orthorhombic TiSnS3Se(110) slab (Imm2, no. 44), d_slab = 10.1 Å
functional: DFT (PBEsol)
surface energy γ: 0.37 J m⁻²

V7Ru (Im-3m), neutral Ru-on-V antisite (next to 8 V), 32-atom cell
functional: DFT (PBEsol)
near-Fermi-level density of states (DOS, window half-width ≈ 0.4 eV): 1.153 states/eV per atom